First-principles data

Calculations on monoclinic La$_2$Cu$_2$P$_3$ (C2/m, #12) with r2SCAN yield a calculated band gap E$_g$ of 0.0 eV.